Simulation summary

Compound  Symmetry  experimental value  Functional  Shear modulus [GPa]  Young's modulus [GPa]
Sr3LaO4  Pm-3m  -  DFT (r2SCAN)  62  155
tetratin triphosphide  R-3m  -  DFT (PBEsol)  40  98
V2NH  P-3m1  -  DFT (PBEsol)  142  359
Rb4Hf2(O2)F10  C2/m  -  r2SCAN+rVV10  22  57
K8Al2O7  P2_1/c  -  DFT (r2SCAN)  17  46
Pb6ZrO8  P2_1/c  -  DFT (r2SCAN)  15  37
delta-tungsten mononitride  -  WN (phase not stated): Young's modulus = 390 GPa (single crystal)  DFT (r2SCAN)  175  459
Au2SbAsTe2  P2_1/c  -  DFT (r2SCAN)  18  44
HfTi3P4  P3m1  -  DFT (r2SCAN)  96  236
MgB2N2  R-3m  -  r2SCAN+rVV10  241  553
Zr4TeS11  Pm  -  r2SCAN+rVV10  26  64
Cs2HfMo3O12  R32  -  r2SCAN+U  43.7  110